Within r²SCAN (VASP, relaxed, k points: 4), B for Si in plane 2 (site 2, with 1 Ti and 3 Si as neighbours) at a contact of amorphous Ti0.50Si0.50 on Si, sample 16 is found to have an energy change on segregation from the bulk of -0.48 eV, an electron Schottky barrier shift ΔφBn of 0.126 eV and a dopant-induced volume change of -13.0 Å3.
As for Ge in plane 3 (site 3, with 3 Ge and 1 Si as neighbours) at a contact of amorphous Ti0.33(Si,Ge)0.67 on Si0.5Ge0.5, sample 3 was studied in HSE06+SOC, where its energy change on segregation from the bulk equals -0.47 eV and its electron Schottky barrier shift ΔφBn equals -0.847 eV.